Simulation summary

Compound	System	Functional	⁶⁹Ga quadrupolar coupling constant CQ [MHz]	Integrated spin magnetization in the atom's Voronoi volume [electrons]
gallium nitride	(Mn_{Ga} + In_{Ga}) complex, charge +1, spin 3/2, about C1 symmetry, nucleus: Ga with 4 N at 1.93 to 2.00 Å, 3.15 Å from the atom with the most spin	PBEsol on HSE06 geometries	15.5	0.009